{"formula": "Fe6PtNi", "sg": "P4/mmm", "case": "+1.5% uniaxial strain along [110], other dimensions held", "xc": "PET-OMat-S (machine-learned potential)", "remark": "doubtful: it relaxed to a cell whose proportions differ from the given one's by over 8%", "energy difference ΔE with respect to the unstrained lattice [meV/atom]": 1.642, "uniaxial normal stress (compression negative) [GPa]": 2.798}
{"formula": "zeta phase FeZn13", "case": "biaxially strained by +1.6% in the (001) plane", "xc": "PET-OMAD-S (machine-learned potential)", "energy difference ΔE with respect to the unstrained lattice [meV/atom]": 2.991, "mean in-plane stress σ∥ (positive = tensile) [GPa]": 2.133}
{"formula": "InGa3Al2N6", "sg": "Cm", "case": "+1% uniaxial strain along [100]", "xc": "MACE-MPA-0 (machine-learned potential)", "energy difference ΔE with respect to the unstrained lattice [meV/atom]": 0.936, "uniaxial normal stress (compression negative) [GPa]": 2.501}
{"formula": "InAlP2", "sg": "P-4m2", "case": "+0.5% uniaxial strain along [110]", "xc": "GFN1-xTB (tight binding)", "energy difference ΔE with respect to the unstrained lattice [meV/atom]": 0.104, "uniaxial normal stress (compression negative) [GPa]": 0.281}
{"formula": "ScTiBiAlO6", "sg": "R3", "case": "+0.8% biaxial strain in the (0001) plane", "xc": "CHGNet 0.3.0 (machine-learned potential)", "energy difference ΔE with respect to the unstrained lattice [meV/atom]": 0.953, "mean in-plane stress σ∥ (positive = tensile) [GPa]": 1.558}
{"formula": "SnSi3O8", "sg": "Immm", "case": "biaxially strained by -3% in the (010) plane", "xc": "MACE-MPA-0 (machine-learned potential)", "energy difference ΔE with respect to the unstrained lattice [meV/atom]": 34.74, "mean in-plane stress σ∥ (positive = tensile) [GPa]": -21.30}
{"formula": "BC8 C", "case": "biaxially strained by -2.4% in the (110) plane", "xc": "SevenNet-l3i5+D3(BJ) (machine-learned potential)", "energy difference ΔE with respect to the unstrained lattice [meV/atom]": 15.96, "mean in-plane stress σ∥ (positive = tensile) [GPa]": -19.84}
{"formula": "CuMn2BiTe4", "sg": "Cm", "case": "+4.5% biaxial strain in the (010) plane, other dimensions held", "xc": "GGA-PBE", "remark": "doubtful", "energy difference ΔE with respect to the unstrained lattice [meV/atom]": 32.07}
{"formula": "PdAu3Sn2", "sg": "C2/m", "case": "biaxially strained by +0.75% in the (001) plane", "xc": "PET-MAD-S 1.6 (machine-learned potential)", "energy difference ΔE with respect to the unstrained lattice [meV/atom]": 0.448, "mean in-plane stress σ∥ (positive = tensile) [GPa]": 0.464}
{"formula": "SnGe", "sg": "P63mc", "case": "-1.6% uniaxial strain parallel to [11-20]", "xc": "PET-OMat-S (machine-learned potential)", "energy difference ΔE with respect to the unstrained lattice [meV/atom]": 1.806, "uniaxial normal stress (compression negative) [GPa]": -1.184}
{"formula": "Hf2Zr2TiN5", "sg": "R-3m", "case": "biaxially strained by -1% in the (0001) plane", "xc": "SevenNet-l3i5 (machine-learned potential)", "energy difference ΔE with respect to the unstrained lattice [meV/atom]": 3.019, "mean in-plane stress σ∥ (positive = tensile) [GPa]": -4.217}
{"formula": "Ga2NAs", "sg": "Cm", "case": "biaxially strained by -1% in the (001) plane", "xc": "MACE-MPA-0 (machine-learned potential)", "energy difference ΔE with respect to the unstrained lattice [meV/atom]": 0.998, "mean in-plane stress σ∥ (positive = tensile) [GPa]": -0.929}
{"formula": "MgHg3S3Se", "sg": "Pm", "case": "biaxially strained by -2% in the (001) plane", "xc": "GGA-PBE", "energy difference ΔE with respect to the unstrained lattice [meV/atom]": 4.815, "mean in-plane stress σ∥ (positive = tensile) [GPa]": -1.407}
{"formula": "Sc2GaY2N5", "sg": "I4/mmm", "case": "+1% uniaxial strain parallel to [100]", "xc": "GGA-PBEsol", "energy difference ΔE with respect to the unstrained lattice [meV/atom]": 1.156, "uniaxial normal stress (compression negative) [GPa]": 2.979}
{"formula": "MoSe2", "case": "sheet, +0.5% uniaxial strain along a shortest lattice vector", "xc": "Stillinger-Weber (force field)", "energy difference ΔE with respect to the unstrained lattice [meV/atom]": 0.257, "σ2D (uniaxial, tensile positive) [N/m]": 0.517}
{"formula": "Sb2STe2", "sg": "R3m", "case": "+1% biaxial strain in the (0001) plane, other dimensions held", "xc": "PBE+D3(BJ)", "energy difference ΔE with respect to the unstrained lattice [meV/atom]": 1.893, "mean in-plane stress σ∥ (positive = tensile) [GPa]": 1.071}
{"formula": "B4N3P", "sg": "Pmm2", "case": "+3.6% uniaxial strain along [010], other dimensions held", "xc": "GFN1-xTB (tight binding)", "energy difference ΔE with respect to the unstrained lattice [meV/atom]": 17.85, "uniaxial normal stress (compression negative) [GPa]": 20.85}
{"formula": "HgGeTe2", "case": "two-dimensional crystal, biaxially strained in plane by +2.4%", "xc": "RPBE", "energy difference ΔE with respect to the unstrained lattice [meV/atom]": 8.783, "mean in-plane stress (σxx + σyy)/2 (negative in compression) [N/m]": 1.177}
{"formula": "Li2HfO3", "sg": "C2/m", "case": "biaxially strained by +2% in the (001) plane", "xc": "GGA-PBE", "energy difference ΔE with respect to the unstrained lattice [meV/atom]": 8.308, "mean in-plane stress σ∥ (positive = tensile) [GPa]": 5.813}
{"formula": "Ga3AlAs4", "sg": "P3m1", "case": "+3.6% [0001] uniaxial strain, lateral dimensions fixed", "xc": "SevenNet-0+D3(BJ) (machine-learned potential)", "energy difference ΔE with respect to the unstrained lattice [meV/atom]": 10.99, "uniaxial normal stress (compression negative) [GPa]": 4.197}
{"formula": "Ge3Br2I4", "sg": "P-3m1", "case": "(0001) in-plane biaxial strain of +2%, no out-of-plane cell relaxation", "xc": "DFT-LDA", "energy difference ΔE with respect to the unstrained lattice [meV/atom]": 4.261, "mean in-plane stress σ∥ (positive = tensile) [GPa]": 1.105}
{"formula": "K2AgVSe4", "sg": "Fddd", "case": "biaxially strained by -3% in the (001) plane", "xc": "GGA-PBEsol", "energy difference ΔE with respect to the unstrained lattice [meV/atom]": 9.274, "mean in-plane stress σ∥ (positive = tensile) [GPa]": -1.860}
{"formula": "In2PAs", "sg": "P-4m2", "case": "biaxially strained by +1.5% in the (001) plane", "xc": "GFN1-xTB (tight binding)", "energy difference ΔE with respect to the unstrained lattice [meV/atom]": 2.262, "mean in-plane stress σ∥ (positive = tensile) [GPa]": 0.891}
{"formula": "Li2MnO2F", "sg": "Cc", "case": "biaxially strained by +2% in the (001) plane", "xc": "CHGNet 0.3.0 (machine-learned potential)", "energy difference ΔE with respect to the unstrained lattice [meV/atom]": 2.965, "mean in-plane stress σ∥ (positive = tensile) [GPa]": 2.454}